[r2SCAN+D4, with independent particles] Hf4N3F2 (P-3m1): film's extinction coefficient k at 193 nm = 0.85, film's refractive index n at 193 nm = 2.13
[r2SCAN+D4, with independent particles] trigonal Zr₄N₃Cl₂ (P3̄m1): film's extinction coefficient k at 193 nm = 0.98, film's refractive index n at 193 nm = 2.45
[r2SCAN with the gap of HSE06, with independent particles] orthorhombic AuS (Cccm): film's extinction coefficient k at 193 nm = 1.32, film's refractive index n at 193 nm = 2.41
[r2SCAN, with independent particles] orthorhombic Sc₂WC₃ (Immm): film's extinction coefficient k at 193 nm = 2.21, film's refractive index n at 193 nm = 1.77, thickness for an optical density of 3 at 193 nm = 48 nm
[r2SCAN with the gap of HSE06, with independent particles] orthorhombic Mg₂ZnN₂ (Ibca): film's extinction coefficient k at 193 nm = 1.41, film's refractive index n at 193 nm = 2.35
[r2SCAN with the gap of HSE06, with independent particles] orthorhombic SrZnOSe (Cmcm): film's extinction coefficient k at 193 nm = 1.46, film's refractive index n at 193 nm = 2.38
[r2SCAN, with independent particles] orthorhombic Y₃Ge₅: film's extinction coefficient k at 193 nm = 2.43, film's refractive index n at 193 nm = 1.30, thickness for an optical density of 3 at 193 nm = 45 nm
[r2SCAN, with independent particles] hexagonal ThIr₃B₂ (P6/mmm): film's extinction coefficient k at 193 nm = 1.99, film's refractive index n at 193 nm = 2.40, thickness for an optical density of 3 at 193 nm = 52 nm
[r2SCAN with the gap of HSE06, with independent particles] monoclinic SrLaNiH₅ (P2₁/m): film's extinction coefficient k at 193 nm = 1.41, film's refractive index n at 193 nm = 1.98
[r2SCAN with the gap of HSE06, with independent particles] SrBi2O4 (R-3m): film's extinction coefficient k at 193 nm = 1.12, film's refractive index n at 193 nm = 2.10
[r2SCAN, with independent particles] monoclinic NbIr₂B₂ (Cc): film's extinction coefficient k at 193 nm = 2.24, film's refractive index n at 193 nm = 2.09, thickness for an optical density of 3 at 193 nm = 47 nm
[r2SCAN, with independent particles] CaRe4Si2 (P42/mnm): film's extinction coefficient k at 193 nm = 2.04, film's refractive index n at 193 nm = 1.74, thickness for an optical density of 3 at 193 nm = 52 nm
[r2SCAN, with independent particles] tetragonal Co₃PtBe₄ (P4/mmm): film's extinction coefficient k at 193 nm = 1.64, film's refractive index n at 193 nm = 1.71, thickness for an optical density of 3 at 193 nm = 66 nm
[r2SCAN+rVV10, with independent particles] Hg3TaW2S6 (Pmc21): film's extinction coefficient k at 193 nm = 2.06, film's refractive index n at 193 nm = 2.12, thickness for an optical density of 3 at 193 nm = 51 nm
[r2SCAN with the gap of HSE06, with independent particles] orthorhombic Al₂Ti₂TaNbO₁₂ (Pma2): film's extinction coefficient k at 193 nm = 1.25, film's refractive index n at 193 nm = 2.25
[r2SCAN+rVV10 with the gap of HSE06, with independent particles] cubic HgIn₂S₄ (Fd3̄m): film's extinction coefficient k at 193 nm = 1.67, film's refractive index n at 193 nm = 2.93
[r2SCAN with the gap of HSE06, with independent particles] tetragonal PtS: film's extinction coefficient k at 193 nm = 1.33, film's refractive index n at 193 nm = 2.06
[r2SCAN with the gap of HSE06, with independent particles] GaAl3Se6 (P1): film's extinction coefficient k at 193 nm = 1.85, film's refractive index n at 193 nm = 2.68
[r2SCAN+D4 with the gap of HSE06, with independent particles] trigonal Li₄H₂Te₃ (P3̄m1): film's extinction coefficient k at 193 nm = 1.65, film's refractive index n at 193 nm = 2.30
[r2SCAN with the gap of HSE06, with independent particles] In3Ga3TeSe5Cl6 (P-1): film's extinction coefficient k at 193 nm = 1.20, film's refractive index n at 193 nm = 2.26
[r2SCAN with the gap of HSE06, with independent particles] orthorhombic CdZn₂TeIBr₃ (Imm2): film's extinction coefficient k at 193 nm = 1.22, film's refractive index n at 193 nm = 2.21
[r2SCAN with the gap of HSE06, with independent particles] monoclinic BaCa₆Pd₃O₁₂ (C2): film's extinction coefficient k at 193 nm = 1.20, film's refractive index n at 193 nm = 2.18
[r2SCAN+D4 with the gap of HSE06, with independent particles] Cd2Te3Br4 (P-3m1): film's extinction coefficient k at 193 nm = 0.99, film's refractive index n at 193 nm = 1.70
[r2SCAN, with independent particles] tetragonal Lu₃HfPt₄Sn₄ (I4̄2m): film's extinction coefficient k at 193 nm = 2.18, film's refractive index n at 193 nm = 1.88, thickness for an optical density of 3 at 193 nm = 49 nm
[r2SCAN+rVV10, with independent particles] orthorhombic HgNbS₂ (Pmc2₁): film's extinction coefficient k at 193 nm = 2.22, film's refractive index n at 193 nm = 1.85, thickness for an optical density of 3 at 193 nm = 48 nm
[r2SCAN, with independent particles] Ba2Os3Si5 (Ibam): film's extinction coefficient k at 193 nm = 1.87, film's refractive index n at 193 nm = 2.13, thickness for an optical density of 3 at 193 nm = 56 nm
[r2SCAN, with independent particles] hexagonal TaReB₄ (P6̄m2): film's extinction coefficient k at 193 nm = 2.04, film's refractive index n at 193 nm = 1.94, thickness for an optical density of 3 at 193 nm = 52 nm
[r2SCAN with the gap of HSE06, with independent particles] monoclinic Y₂AlTeSeBr₃Cl₂ (C2): film's extinction coefficient k at 193 nm = 1.14, film's refractive index n at 193 nm = 2.21
[r2SCAN+rVV10, with independent particles] cubic LiIrIn₂ (Fm3̄m): film's extinction coefficient k at 193 nm = 2.87, film's refractive index n at 193 nm = 1.89, thickness for an optical density of 3 at 193 nm = 37 nm
[r2SCAN+rVV10 with the gap of HSE06, with independent particles] monoclinic Li₂In₂TeS₃ (C2): film's extinction coefficient k at 193 nm = 1.68, film's refractive index n at 193 nm = 2.36
[r2SCAN with the gap of HSE06, with independent particles] orthorhombic GaAlI₄ (Pnna): film's extinction coefficient k at 193 nm = 1.12, film's refractive index n at 193 nm = 2.14
[r2SCAN+rVV10 with the gap of HSE06, with independent particles] monoclinic Sb₃O₃(BO₃) (P2₁): film's extinction coefficient k at 193 nm = 0.95, film's refractive index n at 193 nm = 2.35